First-principles data

Formula & Symmetry & Case & Theory & Remark & Result \\
\hline
CsPbBr$_3$ (cesium lead bromide) & Cmcm & [100] axis strained uniaxially by -1% & hybrid DFT (HSE06) & - & maximum first-shell bond length around lead 3.069 Å; mean transverse strain ε$_{trans}$ 0.299 % \\
AgPbSeF & P4/nmm & - & DFT (r2SCAN) & - & volume per atom 20.3 A^3/atom \\
MgCd$_3$SeTe$_3$ & Cm & - & PBEsol+D3(BJ) & - & theoretical lowest direct bandgap 0.675 eV \\
BaTiSe$_3$ (barium titanium selenide) & P3m1 & - & SevenNet-l3i5 (machine-learned potential) & without LO-TO splitting & highest Γ-point phonon frequency 258 1/cm \\
Hf$_8$Pt & I4/mmm & - & DFT (LDA) & doubtful: it includes the strain energy of another functional's geometry & formation energy per atom -0.13 eV per atom \\
C$_8$H$_{14}$O$_4$ & P1 & 0.5 GPa & HSE06+D3(BJ) & - & theoretical lowest direct bandgap 6.892 eV; m$_h$* (harmonic average over directions) 2.764 m₀ \\
ScCoZn & Imma & (100)-plane biaxial strain: +2%, cell clamped out of plane & DFT (r2SCAN) & - & density of states within about 0.2 eV of the Fermi energy 0.647 states/eV per atom; strain energy E$_s$ 9.788 meV/atom; half-trace of the in-plane stress tensor (compression negative) 5.455 GPa \\
Zr$_2$Co$_3$Ni & R$\bar{3}$m & (10$\bar{1}$0)-plane biaxial strain: +1.5%, cell clamped out of plane & EAM (force field) & - & strain energy E$_s$ 6.764 meV/atom; half-trace of the in-plane stress tensor (compression negative) 5.034 GPa \\
La$_2$RhIn$_4$Pb$_2$ & I4/mmm & - & DFT-PBEsol & without LO-TO splitting & highest Γ-point phonon frequency 188 1/cm \\
CaAuLi$_3$ & I4mm & - & MACE-MPA-0 (machine-learned potential) & - & lowest zone-center optical phonon frequency (negative if imaginary) 105.7 1/cm \\
AgAuBi$_8$ & C222 & - & DFT-PBEsol & doubtful & optical reflectivity at a wavelength of 589 nm 67.60 %; extinction coefficient at 589 nm 4.481 \\
C10F8 & P21/c & at 1 GPa & r²SCAN+D3(BJ) & - & length of lattice vector a 8.606 Å; lattice parameter b 6.068 Å; cell length c 8.410 Å; volumetric mass density 2.242 g cm⁻³; ⟨d$_{NN}$⟩ 1.338 Å; distance from carbon to the closest atom in its first coordination shell 1.324 Å \\